Simulation summary

Crystal, Symmetry, System, Theory, Remark, d(K–Si) for the nearest Si atom among the neighbours of K and of its original site [Å], Potassium–silicon separation (2nd closest Si atom neighbouring K or its initial position) [Å], Distance r(K–Si) to the 3rd–4th nearest Si (counting atoms neighbouring K or its initial position) [Å]
diamond cubic Si, Fd-3m, "K on Si's site, neutral, 1 unpaired electron, K relaxed off the site", HSE, "from a small supercell, whose images affect the defect strongly", 2.89, 2.90, 3.06